{"formula": "rhombohedral VTe2", "sg": "R3m", "xc": "r2SCAN meta-GGA", "net spin moment [Bohr magnetons per atom]": 0.0}
{"formula": "tetragonal MnFeCo4Ge2", "sg": "P4/mmm", "xc": "r2SCAN meta-GGA", "net spin moment [Bohr magnetons per atom]": 1.4}